DFT results

α-Al2O3 in R-3c, (10-11) surface, 4.0 Å film | HSE06@PBE | calculated smallest direct gap: 5.338 eV; vs experiment: bulk Al2O3 (α, R-3c): band gap = 8.8 eV (300 K)
calcium fluoride, (111)-cut slab, ≈9 Å thick, F → Br substitution at the outermost F sites | LDA | electron affinity: 3.7 eV
monoclinic PdPtS2Se2 in P21, v_Se^0 (site 1 of 2), pure-element reservoirs, 24-atom supercell | r2SCAN (remark: doubtful: it includes the strain energy of another functional's geometry) | formation energy: 2.5 eV
Ge2SiC3 in Cm, (010) surface, 6.4 Å film | HSE06 | ionization energy: 5.0 eV
monoclinic BiSe4Ta in Cm | PBE+D3(BJ) | volume: 25 Å³/atom
tetragonal Co2Rh2Ru in I4/mmm | PET-OMat-S (machine-learned potential) | formation energy: 0.1 eV/atom
monoclinic Bi3SbTe6 in Cm | PBE0 | calculated widest gap near the Fermi level: 1.311 eV | calculated gap between filled and empty levels: 1.311 eV
rhombohedral AsPSiZn(11-20) slab in R3m, film thickness 5.8 Å | PBEsol (remark: doubtful: the gap is so narrow that the bands may be crossed or inverted) | calculated band gap: 0.1 eV
4H-Ge in P63/mmc, (0001) surface, 6.7 Å film, hydrogen-capped | LAK | ionization energy: 4.8 eV
AuCuSn2 in P3m1, neutral Sn vacancy (site 2 of 6), 36-atom cell, from the pure elements | PET-MAD-S 1.6 (machine-learned potential) | formation energy: 1.0 eV
cubic InP4Y3 in Pm-3m, Y_In^0, pure-element reservoirs, 32-atom supercell | r2SCAN | formation energy: -3.9 eV
Ti5MoIr6 in Pm, neutral Ir vacancy (site 4 of 6), 24-atom cell, from the pure elements | PET-OMAD-S (machine-learned potential) | formation energy: 2.4 eV